Simulation summary

Q: What does r²SCAN give for a Zn atom (bonded to 3 O and 1 H; to 4 O without the defect; 1.76 Å from the defect) at an O vacancy holding one H (charge +1; as H on metal; the missing O was bonded to 2 In, 1 Ga and 1 Zn; nearest metals Ga at 1.6 Å, Zn at 2.0 Å, In at 2.2 Å, In at 2.6 Å and Zn at 3.3 Å) in non-crystalline InGaZnO4 formed by cooling at 3 kelvin per picosecond (remark: not checked against measurements; a learned potential made the glass; without the cell's charged background, about 0.2 eV higher per unit of positive charge; with the core hole its sign may differ)?
A: The Zn 1s BE shift (initial state only) vs. mean Zn BE of the defect-free film is 1.03 eV and the Zn 1s binding energy shift in the initial-state approximation, relative to the same atom without the defect is 0.91 eV.